DFT results

a-InGaZnO4 at a low density of 5.53 g/cm³, Ga atom (bonded to 4 O at 1.81 to 1.89 Å), defect-free, melt-quenched sample 7 | HSE06 on r2SCAN geometries (remark: such values missed their lab check; a learned potential made the glass) | ⁷¹Ga quadrupolar coupling constant C_Q: -14.4 MHz